First-principles data

Formula & Space group & System & Theory & Result & measured \\
\hline
Co3 Ge2 P1 Zr3 & #189 & double counting: fixed, bands: pbesol, kelvin: 600 & PBEsol+DMFT at 600 K with a fixed double counting, paramagnetic & paramagnetic DMFT band gap 0.0 eV; mass enhancement m*/m from DFT+DMFT 1.64; Sommerfeld constant per formula unit calculated within DMFT 42.2 mJ/(mol K²); maximum single-axis long-lived local moment of the paramagnetic phase from DMFT 0.48 Bohr magnetons; highest DMFT-calculated instantaneous local moment along the quantization axis 1.50 Bohr magnetons & - \\
GdInO2 & Pmmn & - & r2SCAN & mass density 6.67 g/cm3; energy above the convex hull of competing phases 224 meV per atom; E$_{coh}$ 5.51 eV atom⁻¹; total DOS at the Fermi energy 0.11 per eV per atom & - \\
Cl6 Cs1 Mn1 Tl1 & #216 & - & HSEsol & net spin moment 0.00 μB per atom & - \\
Mo5S16 & P1 & (001) surface & r2SCAN+rVV10 & surface energy σ 0.11 J/m^2 & - \\
MnP-type IrSi & Pnma & - & r2SCAN & mass density 12.95 g/cm3; energy above the convex hull of competing phases -28 meV per atom; E$_{coh}$ 6.63 eV atom⁻¹; total DOS at the Fermi energy 0.35 per eV per atom & density = 13.1 g/cm³ \\
Ni1 Sb2 Te5 & #12 & - & r2SCAN+rVV10 & atomic volume 29.0 Å3/atom & - \\
Ag2 Al1 Sr1 & #62 & - & r2SCAN & formation energy -0.26 eV atom⁻¹ & - \\
Cu1 F2 Mn1 O4 Sb1 & #33 & - & r2SCAN+U & maximum altermagnetic splitting ΔE$_{max}$ 0.12 eV; average AM spin splitting 0.018 eV; energy gain of the most stable altermagnetic configuration over the lowest non-altermagnetic one 0.5 meV per magnetic atom & - \\